Computed values

Calculations on tetragonal KNaLiAsS₄ in I-4 with HSE06 yield a frequency of the highest optical mode at Γ in the computed cell of 421.2 1/cm and a KNa₂AsS₄–KLi₂AsS₄ mixing energy (I-42m endmembers as reference) of -8.555 meV per atom.
Calculations on chalcopyrite MgSnAs2 in I-42d with r²SCAN yield a frequency of the highest optical mode at Γ in the computed cell of 289.0 1/cm.
Calculations on orthorhombic MgBeC₄ in Cmmm with LDA yield a frequency of the highest optical mode at Γ in the computed cell of 1992 1/cm.
Calculations on cubic ordered Si₀.₇₅Ge₀.₂₅C in P-43m with PBEsol yield a frequency of the highest optical mode at Γ in the computed cell of 801.8 1/cm and a SiC–GeC mixing energy (F-43m endmembers as reference) of 5.145 meV per atom.